Simulation summary

Cu–Sb pair (neutral atoms, isolated), lowest-energy electronic solution found, interaction potential in units of the bare nucleus–nucleus Coulomb energy
functional: scalar-relativistic r2SCAN
remark: not checked against measurements
V(r)/[Z₁Z₂e²/(4πε₀r)] at a separation of 0.7 Å: 0.0224
V(r)/[Z₁Z₂e²/(4πε₀r)] at a separation of 0.8 Å: 0.0157
V(r)/[Z₁Z₂e²/(4πε₀r)] at a separation of 0.9 Å: 0.0111
V(r)/[Z₁Z₂e²/(4πε₀r)] at a separation of 1 Å: 0.00760
V(r)/[Z₁Z₂e²/(4πε₀r)] at a separation of 1.1 Å: 0.00515
V(r)/[Z₁Z₂e²/(4πε₀r)] at a separation of 1.2 Å: 0.00350

wz-AlN with O impurities on 12.5% of anion lattice sites, compensated by vacancies on 4.17% of cation lattice sites, fully relaxed Al₄₆N₄₂O₆ supercell, single-domain
functional: r2SCAN+rVV10
e33^clamped-ion: -0.40 C/m2
internal-relaxation part of the piezoelectric stress coefficient e33: 1.84 C/m2
clamped-ion C33: 449 GPa